[r2SCAN] NaCd2InS4 in Cm: median energy of optical transitions = 6.230 eV